Computed values

amorphous HfO2 film surface with an areal OH density of 6.7/nm², reaction O-H* + HfCpCl3 → O-HfCl3* + CpH (HfCpCl3 = trichloro(cyclopentadienyl)hafnium) at a full inhibitor layer of butanethiol (bound by BuSH + OH* → C4H9S* + H2O; 3.3 per nm²), less one molecule per cell,, 1.19 nm² cell, gas at 10 Pa; transition-state theory on ωB97M-V//r2SCAN+rVV10 (remark: not checked against measurements; one patch of a glass that a learned potential made; with estimated vibrations); log10[k(250 °C)/s⁻¹] for the adsorbed precursor state reacting: -4.3
amorphous Al2O3 film surface with an areal OH density of 7.2/nm², reaction SiH3Cl → SiH3* + Cl* (with one of the surface's OH pulled off it and onto the Si in the product's settled form, so that the unit has no bond to the surface), 1.11 nm² cell; ωB97M-V//r2SCAN+rVV10 (remark: r2SCAN+rVV10 missed its lab check on barriers; a lower path may exist; one patch of a glass that a learned potential made; the slab has a lower form); apparent barrier (transition state vs. separated reactants): 0.20 eV
TiN(111) covered by a complete O layer continuing the N sublattice, with H on one third of the O atoms, reaction O-H* + Mo(NtBu)2(NMe2)2 → O-Mo(NtBu)2(NMe2)* + HNMe2 (with further changes of bonds; Mo(NtBu)2(NMe2)2 = bis(tert-butylimido)bis(dimethylamido)molybdenum), 1.62 nm² cell; RPBE//r2SCAN+rVV10 (remark: not checked against measurements; other bonds change too); reaction energy between isolated reactants and isolated products: -0.24 eV
bare W(110) slab, reaction SiH2(NEt2)2 → SiH2(NEt2)* + NEt2* (SiH2(NEt2)2 = bis(diethylamino)silane) at a full inhibitor layer of aniline (bound by aniline → C6H6N* + ½ H2; 2.7 per nm²), 1.48 nm² cell, gas at 10 Pa; transition-state theory on rev-vdW-DF2//r2SCAN+rVV10 (remark: not checked against measurements; the inhibitors move aside, over an unknown barrier; the product can fall back, so it assumes a further step that takes 1 s; with estimated vibrations); log10(net TOF / s⁻¹) at 150 °C, without competing reactions: -31.7; log10(net TOF / s⁻¹) at 250 °C, without competing reactions: -28.9; log10(net TOF / s⁻¹) at 350 °C, without competing reactions: -26.9